Formula	Case	Theory	Remark	Result
wurtzite-type AlN(0001) layer contacted on both sides by grounded RuAl(110) electrodes	8 cation planes thick, CsCl-type RuAl strained to fit the film, abrupt single-domain model, polarized from bottom to top, with one N vacancy in the outermost layer at the top interface, one per 83 Å², neutral cell	PBEsol on r²SCAN+rVV10 geometries	not checked against measurements; the electrode is strained by up to 6.2%; an electrode reconstructed	vacancy formation energy (relative to N2 at 0 K, uncorrected) 2.74 eV
parallel-plate capacitor of wurtzite-type AlN(0001) with both W(110) plates grounded	8 cation planes thick, bcc W strained to fit the film, abrupt single-domain model, polarized from bottom to top, with one N vacancy in the layer of cation plane 7 from the bottom, one per 42 Å², neutral cell	PBEsol with a finer k-mesh on r²SCAN+rVV10 geometries	not checked against measurements	vacancy formation energy (relative to N2 at 0 K, uncorrected) 4.61 eV
wurtzite-type AlN(0001) layer contacted on both sides by grounded CoAl(110) electrodes	8 cation planes thick, CsCl-type CoAl strained to fit the film, abrupt single-domain model, polarized from bottom to top, with one N vacancy in the outermost layer at the bottom interface, one per 42 Å², neutral cell	r²SCAN+rVV10	not checked against measurements	vacancy formation energy (relative to N2 at 0 K, uncorrected) 3.12 eV; number of electrons that the defect gives the bottom electrode's own atoms (Bader) 1.14; number of electrons that the defect gives the top electrode's own atoms (Bader) 0.06